First-principles data

formula, system, method, remark, result
reaction Ru(CH2CHCHCH2)(PhEt)* → Ru(cyclo[C(CHCH3)CHCHCHCHCH])(CH2CHCHCH2)* + H* on Ru(0001) precovered with 10.1 H per nm², "1.59 nm² cell, PhEt: ethylbenzene", optB88-vdW//rev-vdW-DF2, the same calculation in rev-vdW-DF2 missed its lab check on clean surfaces' barriers; the search may have missed a lower arrangement of the layer, "activation energy from the adsorbed reactant 0.56 eV; E_a,app (from the gas-phase reactant) -2.19 eV; ΔE_a,app (covered − clean), with gas-phase reference states 0.55 eV"
the reaction Ni(CH2CHCH2)(Cp)* → Ni(CH2CHCH)(Cp)* + H* on Al/Ni-terminated NiAl(110), -, RPBE//rev-vdW-DF2, "the reactant is unbound in this method, so this means little", activation energy from the adsorbed reactant 1.39 eV
the reaction MoH2(EtCp)* → MoH(EtCp)* + H* on Mo(110), -, rev-vdW-DF2, this method missed its lab check, activation energy from the adsorbed reactant 0.28 eV
surface reaction B2(ads) → 2 B(ads) on Si-terminated WSi2(112) (tetragonal phase), -, rev-vdW-DF2, "this method missed its lab check; the surface itself rearranges; the barrier may be too low, as DFT didn't follow the whole path", activation energy from the adsorbed reactant 1.64 eV